Calculated properties

1. Sc2RuIn [P4/mmm], (110) surface, 4.6 Å film: r²SCAN electron work function 4.1 eV
2. HfCrAl4 [#51], (001) facet, t_film = 6.6 Å: GGA-PBEsol electron work function 4.4 eV
3. Pd6Cu5Ge [#65], (010) facet, t_film = 12.6 Å: r2SCAN+D3(BJ)-ATM electron work function 4.8 eV
4. Mg2Pt3Pd8 [P-1], (010) surface, 17.7 Å film: r2SCAN+SOC electron work function 4.4 eV
5. Sc6Sn2O [#164], (0001) facet, t_film = 20.4 Å: GGA-PBEsol electron work function 3.8 eV
6. Hf3Zr2CN4 [I4mm], (110) surface, 6.8 Å film: r²SCAN electron work function 2.3 eV
7. Ti4FeZn [P4/mmm], (110) surface, 8.3 Å film: LDA (remark: doubtful) electron work function 3.7 eV
8. Rh2PdSi2 [#127], (100) facet, t_film = 13.8 Å: r²SCAN electron work function 4.8 eV
9. KTl [P63/mmc], (11-20) surface, 10.7 Å film: HSE electron work function 2.5 eV
10. Ni3Si4 [#166], (11-20) facet, t_film = 7.2 Å: HSE electron work function 5.1 eV
11. ZrV2Te6 [#12], atomically thin sheet, thickness 1 layer: r²SCAN electron work function 5.2 eV
12. CuAl4 [#166], (10-11) facet, t_film = 12.1 Å: MS-PBEl electron work function 4.2 eV
13. AgInSn3 [C2/m], (001) surface, 17.4 Å film: HISS electron work function 4.2 eV
14. oP10-iron tetraboride, (001) facet, t_film = 7.5 Å: GGA-PBEsol electron work function 5.4 eV
15. VTaC2 [#12], (100) facet, t_film = 19.4 Å: TM electron work function 3.9 eV
16. Sc2Ir6B [#225], (111) facet, t_film = 13.8 Å: r2SCAN+SOC electron work function 5.1 eV
17. La2Ni2In [#127], (100) facet, t_film = 3.8 Å: WC electron work function 1.7 eV
18. IrCo, (010)-cut slab, ~8 Å thick ({0001} of the parent hexagonal lattice), outermost Co replaced by Ru: HSE (remark: doubtful) electron work function 5.2 eV
19. MgSc5Se6 [#12], (010) facet, t_film = 5.7 Å: r2SCAN+D3(BJ)-ATM electron work function 2.9 eV
20. RhCo4Ga5 [P4/mmm], (110) surface, 8.2 Å film: r²SCAN (remark: doubtful) electron work function 4.8 eV
21. Ti6C2N [#136], (100) facet, t_film = 9.9 Å: GGA-PBEsol electron work function 3.0 eV
22. YCu3P2 [P-3m1], (11-20) surface, 5.9 Å film: LDA electron work function 4.6 eV
23. Pd2Au6Al [#12], (110) facet, t_film = 11.6 Å: HSE electron work function 4.8 eV
24. PtCu2 [#164], (11-20) facet, t_film = 8.0 Å: HSE12s electron work function 4.6 eV
25. Sc2FePt [#123], (110) facet, t_film = 4.5 Å: r²SCAN electron work function 3.1 eV
26. In4GeS3 [#139], (100) facet, t_film = 11.2 Å: GGA-PBEsol electron work function 4.2 eV
27. TaGa2Al [#139], (100) facet, t_film = 11.4 Å: HSE03 electron work function 4.3 eV
28. NiCu [#141], (001) facet, t_film = 5.2 Å: GGA-PBEsol electron work function 5.0 eV
29. TaAu5 [#38], (010) facet, t_film = 5.6 Å: r²SCAN (remark: doubtful: the cells may differ in a second way, such as a distortion that only some of them made, so their differences needn't come from the stated change) electron work function 5.0 eV
30. Zr4PtSi [#124], (101) facet, t_film = 4.2 Å: HSE electron work function 3.7 eV
31. CoPd3 [#166], (11-20) facet, t_film = 5.4 Å: r²SCAN electron work function 4.8 eV
32. Zr2Rh2Au [#127], (100) facet, t_film = 3.7 Å: optB86b-vdW electron work function 4.2 eV